Relaxed structures from a DFT study of these cases:
- solid Fe(C15H19)2 (C15H19 has SMILES CC(C)c1c[c-](C(C)C)c2ccccc12); molecular crystal
- gaseous Fe(C15H19)2 (C15H19 has SMILES CC(C)c1c[c-](C(C)C)c2ccccc12)

They can include metastable forms, forms that only their symmetry keeps from distorting, and reference structures, such as a clean host or a free molecule. Many lattices were held, and may come from another functional.

The crystal (Fe(C15H19)2), relaxed in rev-vdW-DF2 with the lattice free:
{"group": "P2_1/c", "cell": {"a": 17.039, "b": 9.709, "c": 15.711, "beta": 116.06}, "sites": [["C", "4e", 0.0082, 0.1387, 0.3583], ["C", "4e", 0.0342, 0.73, 0.9179], ["C", "4e", 0.0831, 0.1429, 0.849], ["C", "4e", 0.0914, 0.2246, 0.4063], ["C", "4e", 0.1207, 0.5963, 0.5421], ["C", "4e", 0.1254, 0.7125, 0.4777], ["C", "4e", 0.1726, 0.1475, 0.4188], ["C", "4e", 0.1792, 0.0305, 0.366], ["C", "4e", 0.1815, 0.5638, 0.0865], ["C", "4e", 0.1921, 0.6818, 0.0367], ["C", "4e", 0.2065, 0.202, 0.6954], ["C", "4e", 0.2352, 0.7181, 0.7968], ["C", "4e", 0.2606, 0.1969, 0.4745], ["C", "4e", 0.2656, 0.5061, 0.1468], ["C", "4e", 0.2694, 0.0003, 0.3918], ["C", "4e", 0.285, 0.7024, 0.0705], ["C", "4e", 0.2867, 0.1133, 0.7147], ["C", "4e", 0.2941, 0.1895, 0.0377], ["C", "4e", 0.3048, 0.6108, 0.8514], ["C", "4e", 0.3203, 0.1064, 0.458], ["C", "4e", 0.328, 0.0645, 0.8187], ["C", "4e", 0.3304, 0.5943, 0.138], ["C", "4e", 0.3336, 0.6957, 0.5487], ["C", "4e", 0.3429, 0.5488, 0.7874], ["C", "4e", 0.383, 0.1685, 0.0829], ["C", "4e", 0.4118, 0.1329, 0.5056], ["C", "4e", 0.4234, 0.7014, 0.593], ["C", "4e", 0.4235, 0.5912, 0.1817], ["C", "4e", 0.4419, 0.2429, 0.5667], ["C", "4e", 0.4682, 0.6928, 0.1599], ["Fe", "4e", 0.2445, 0.5073, 0.0079], ["H", "4e", 0.0016, 0.6042, 0.2126], ["H", "4e", 0.0079, 0.6791, 0.9627], ["H", "4e", 0.0107, 0.047, 0.4005], ["H", "4e", 0.0114, 0.1865, 0.1209], ["H", "4e", 0.026, 0.082, 0.8424], ["H", "4e", 0.0349, 0.6548, 0.8661], ["H", "4e", 0.0498, 0.6993, 0.1514], ["H", "4e", 0.0745, 0.1693, 0.7773], ["H", "4e", 0.0796, 0.5109, 0.4995], ["H", "4e", 0.0917, 0.635, 0.5879], ["H", "4e", 0.0986, 0.2447, 0.9773], ["H", "4e", 0.1192, 0.5227, 0.0784], ["H", "4e", 0.124, 0.529, 0.8159], ["H", "4e", 0.1417, 0.0776, 0.8822], ["H", "4e", 0.149, 0.6663, 0.4288], ["H", "4e", 0.1554, 0.1395, 0.7019], ["H", "4e", 0.1786, 0.2465, 0.6236], ["H", "4e", 0.1795, 0.6691, 0.7378], ["H", "4e", 0.186, 0.5557, 0.5886], ["H", "4e", 0.2103, 0.7303, 0.3425], ["H", "4e", 0.223, 0.2133, 0.2471], ["H", "4e", 0.2497, 0.1193, 0.0494], ["H", "4e", 0.2615, 0.7034, 0.2659], ["H", "4e", 0.2791, 0.0113, 0.8351], ["H", "4e", 0.2925, 0.0095, 0.2284], ["H", "4e", 0.3002, 0.6126, 0.4988], ["H", "4e", 0.3357, 0.1779, 0.7047], ["H", "4e", 0.3526, 0.1533, 0.867], ["H", "4e", 0.3589, 0.6631, 0.9114], ["H", "4e", 0.3678, 0.6305, 0.7569], ["H", "4e", 0.3827, 0.5073, 0.3341], ["H", "4e", 0.3971, 0.022, 0.3272], ["H", "4e", 0.4089, 0.0812, 0.1311], ["H", "4e", 0.4574, 0.068, 0.492], ["H", "4e", 0.4588, 0.5097, 0.2322], ["H", "4e", 0.4605, 0.1939, 0.3053], ["H", "4e", 0.4617, 0.6238, 0.5772], ["H", "4e", 0.488, 0.7359, 0.3968]]}

A free molecule (30 C, 1 Fe and 38 H atoms), relaxed in rev-vdW-DF2:
69
pbc="F F F"
H 0.662 3.861 3.055
H 1.291 1.873 4.408
H -2.949 3.592 -1.733
H -3.012 3.882 0.735
H 0.629 3.766 0.582
H 1.894 -0.269 3.33
H -2.252 1.449 -2.753
H -2.388 2.032 2.255
H 2.246 3.987 -2.866
H 3.3 2.67 -2.283
H 2.513 3.759 -1.117
H 1.897 1.02 -3.652
H 0.807 2.324 -4.173
H 0.145 0.881 -3.361
H 1.17 -3.235 -0.295
H 2.714 -3.971 0.21
H 2.68 -2.828 -1.148
H 4.493 -1.423 0.086
H 4.196 -0.879 1.754
H 4.472 -2.611 1.417
H 0.532 -2.375 -2.45
H -0.576 -3.076 -3.659
H -0.764 -3.485 -1.941
H -3.242 -2.699 -2.103
H -2.98 -2.307 -3.824
H -3.606 -1.064 -2.705
H -1.285 -3.037 2.665
H -0.824 -2.268 4.2
H 0.223 -2.094 2.767
H -3.114 -1.129 4.265
H -3.63 -0.079 2.917
H -3.551 -1.842 2.688
H 0.26 2.882 -1.828
H 2.049 -2.178 1.79
H -1.172 -0.711 -3.204
H -1.13 -0.015 3.231
H 1.94 -0.621 -1.856
H -0.974 -2.56 0.3
C 0.918 2.932 2.541
C 1.273 1.788 3.319
C -2.652 2.757 -1.095
C -2.694 2.921 0.323
C 0.901 2.884 1.167
C 1.604 0.592 2.723
C -2.26 1.568 -1.666
C -2.351 1.895 1.172
C 2.375 3.233 -2.073
C 0.99 1.584 -3.378
C 2.244 -3.047 -0.16
C 4.003 -1.69 1.036
C -0.509 -2.669 -2.638
C -2.91 -1.911 -2.799
C -0.822 -2.139 3.107
C -3.058 -0.983 3.174
C 1.167 2.278 -2.027
C 2.491 -1.897 0.816
C -1.464 -1.488 -2.472
C -1.592 -0.878 2.712
C 1.759 -0.059 -0.942
C -1.279 -1.523 0.167
C 1.251 1.669 0.512
C 1.597 0.503 1.301
C -1.896 0.481 -0.82
C -1.953 0.644 0.62
C 1.328 1.309 -0.888
C 1.88 -0.587 0.393
C -1.44 -0.863 -1.103
C -1.543 -0.601 1.235
Fe -0.023 0.077 0.038
